As2Sb2SeTe5 in Pm, No. 6 by MACE-MPA-0 (machine-learned potential) (remark: doubtful: it includes the strain energy of another functional's geometry) → formation energy from the elements -0.1 eV per atom
PtCdSb3 in I4mm, No. 107 by MACE-MPA-0 (machine-learned potential) (remark: doubtful: it includes the strain energy of another functional's geometry) → formation energy from the elements 0.1 eV per atom
RbAu2Br3 in Cmcm, No. 63 by PBE+D3 (remark: doubtful: it includes the strain energy of another functional's geometry) → formation energy from the elements -0.7 eV per atom
RbLi2CuS2 in P-6m2, No. 187 by DFT-PBEsol → formation energy from the elements -0.3 eV per atom
B3AlN2Sb2 in P3m1, No. 156 by DFT-r2SCAN → formation energy from the elements 0.3 eV per atom
rutile hafnia by DFT-r2SCAN (remark: doubtful: it includes the strain energy of another functional's geometry) → formation energy from the elements -3.9 eV per atom [measured: HfO2 (phase not stated): formation enthalpy -1118 kJ/mol (298 K)]
NbPdSi2 in Pmma, No. 51 by DFT-PBE (remark: doubtful: it includes the strain energy of another functional's geometry) → formation energy from the elements -0.4 eV per atom
NbTiSi2 in Pmmm, No. 47 by PET-OMat-S (machine-learned potential) → formation energy from the elements -0.4 eV per atom
MnZn3 in P4/mmm, No. 123 by PET-OMat-S (machine-learned potential) (remark: doubtful) → formation energy from the elements -0.1 eV per atom
MgCuO2 in Cm, No. 8 by DFT-PBE → formation energy from the elements -1.5 eV per atom
CuFeCr4S8 in F-43m by MACE-MPA-0 (machine-learned potential) (remark: not the ground state) → formation energy from the elements -0.6 eV per atom
GeHfO4 in F-43m, No. 216 by DFT-r2SCAN (remark: doubtful: it includes the strain energy of another functional's geometry) → formation energy from the elements -2.6 eV per atom
VNbO4 in P21, No. 4 by r²SCAN+D3(BJ)-ATM (remark: doubtful: it includes the strain energy of another functional's geometry) → formation energy from the elements -2.8 eV per atom
Hf2CTe2 in I4/mmm, No. 139 by r²SCAN+rVV10 (remark: doubtful: it includes the strain energy of another functional's geometry) → formation energy from the elements -0.7 eV per atom
TiBiFe2O6 in R3, No. 146 by DFT-PBEsol (remark: doubtful: it includes the strain energy of another functional's geometry) → formation energy from the elements -1.7 eV per atom
LiAlI4, sheet by PET-OMAD-S (machine-learned potential) → formation energy from the elements -1.0 eV per atom
Sb2TaReO8 in I-4 by DFT-PBE → formation energy from the elements -1.6 eV per atom
Al4Te2SeS in P3m1, No. 156 by r²SCAN+D4 (remark: doubtful: it includes the strain energy of another functional's geometry) → formation energy from the elements -0.6 eV per atom
Cd2SeTe in P3m1 by DFT-PBE → formation energy from the elements -0.5 eV per atom
KAg2SbTe4 in I-42m, No. 121 by PET-OMAD-S (machine-learned potential) (remark: doubtful: it relaxed to a cell whose proportions differ from the given one's by over 8%) → formation energy from the elements -0.1 eV per atom
HfSiC2 in P63mc by DFT-PBEsol → formation energy from the elements -0.1 eV per atom
ThFe4Al8 in I4/mmm, No. 139 by DFT-PBEsol → formation energy from the elements -0.4 eV per atom
Ga4P3As in Pm by DFT (LDA) (remark: doubtful: it includes the strain energy of another functional's geometry) → formation energy from the elements -0.4 eV per atom
thallium(I) iodide (TlI), ultrathin sheet by DFT-PBE (remark: doubtful: it includes the strain energy of another functional's geometry) → formation energy from the elements -0.7 eV per atom